Computed values

| Formula | Space group | System | Theory | Remark | Result |
|---|---|---|---|---|---|
| intermetallic TaW<sub>2</sub>Mo<sub>2</sub> | R-3m | vanadium substituting for tungsten, 1 out of 14 | r2SCAN meta-GGA | - | substitutional energy -0.19 eV |
| potassium lithium gallium fluoride (K<sub>2</sub>LiGaF<sub>6</sub>) | Fm-3m | strontium substituting for potassium, 1 out of 6 | r2SCAN+D3(BJ)-ATM | - | total magnetic moment per cell 1 μB; largest local magnetic moment (spin contribution) 0.321 μB |
| yttrium osmium silicide (YOs<sub>2</sub>Si<sub>2</sub>) | I4/mmm | neutral silicon vacancy defect, 25 atoms/cell | BEEF-vdW | - | mean density of states in a window of roughly ±0.4 eV centred on E<sub>F</sub> 0.614 states/eV per atom |
| intermetallic PtAu<sub>2</sub>Zn | I-4m2 | - | DFT (PBEsol) | - | mean density of states in a window of roughly ±0.4 eV centred on E<sub>F</sub> 0.268 states/eV per atom |
| ordered Sr<sub>0.5</sub>Ca<sub>0.5</sub>Pt<sub>3</sub>Ga<sub>2</sub> | P6/mmm | - | MS-PBEl | - | energy relative to the composition-weighted average of SrPt<sub>3</sub>Ga<sub>2</sub> and CaPt<sub>3</sub>Ga<sub>2</sub> in their P6/mmm forms 1.041 meV/atom |
| rhombohedral RbLaTl₂I₆ | R3, no. 146 | In_Tl center (site 1 of 2), 1 in 6 | r2SCAN meta-GGA | - | substitutional energy 0.50 eV |
| Mo2CSi | P-6m2 | (11-20) surface, 7.4 Å film | HSE06 hybrid DFT | - | mean density of states in a window of roughly ±0.2 eV centred on E<sub>F</sub> 0.405 states/eV per atom |
| intermetallic Ta<sub>3</sub>WCo<sub>8</sub> | P3m1 | niobium substituting for tantalum (next to 12 Co, 1 Ta and 3 W), 1 out of 9 | DFT (PBEsol) | - | substitutional energy 0.19 eV |
| CoIn6 | P4/mmm | - | LDA (VWN) | - | mean density of states in a window of roughly ±0.4 eV centred on E<sub>F</sub> 0.621 states/eV per atom |
| MgLa2Cu3Zn4 | P-4m2 | - | DFT-LDA | - | mean density of states in a window of roughly ±0.4 eV centred on E<sub>F</sub> 0.717 states/eV per atom |
| A15 Fe(001) surface | Pm-3n | 5.0-Å-thick slab | HSE06 hybrid DFT | - | mean density of states in a window of roughly ±0.2 eV centred on E<sub>F</sub> 0.442 states/eV per atom; spin polarization ratio near the Fermi energy -36.53 %; largest local magnetic moment (spin contribution) 3.166 μB |
| cadmium tin oxide (Cd<sub>2</sub>SnO<sub>4</sub>) | Pbam | - | BEEF-vdW | - | calculated largest eigenvalue gap in the neighborhood of the Fermi level 0.717 eV; calculated energy gap between occupied and unoccupied states 0.717 eV |
| intermetallic Ti<sub>3</sub>Ir<sub>2</sub>RhIn<sub>3</sub> | P-62m | - | PET-MAD-S 1.6 (machine-learned potential) | - | compression modulus 148 GPa |
| intermetallic Sc<sub>5</sub>IrNi<sub>4</sub> | P4/mmm | - | vdW-DF-cx | doubtful: it includes the strain energy of another functional's geometry | enthalpy of formation -0.64 eV/atom |
| Al<sub>3</sub>PAs<sub>2</sub> | I-4m2 | germanium substituting for aluminum (next to 2 As and 2 P), 1 out of 15 | HSE06 hybrid DFT | doubtful: it includes the strain energy of another functional's geometry | substitutional energy 2.42 eV |
| ordered YPt<sub>2</sub>In<sub>0.5</sub>Ga<sub>1.5</sub> | P-4m2 | - | BLYP | - | mean density of states in a window of roughly ±0.4 eV centred on E<sub>F</sub> 0.521 states/eV per atom |